Computed values

silicon vacancy close to the Si(111)/SiO2 interface, Si side of interface 2, 7.8 Å in, site bound to 4 Si by HISS (remark: one site in one model; shallow levels aren't counted; a nearby site is lower; a lower state of another sort isn't counted) → thermodynamically stable charge state with the Fermi level at the Si valence band maximum 2 e, stable charge state with the Fermi level at the conduction band minimum of Si -2 e
silicon vacancy close to the Si(001)/Si4O5N2 interface, d = 1.0 Å into Si from interface 1, site coordinated by 1 O and 3 Si atoms by r2SCAN meta-GGA (remark: one site in one model; shallow levels aren't counted) → thermodynamically stable charge state with the Fermi level at the Si valence band maximum 1 e, stable charge state with the Fermi level at the conduction band minimum of Si 0.00 e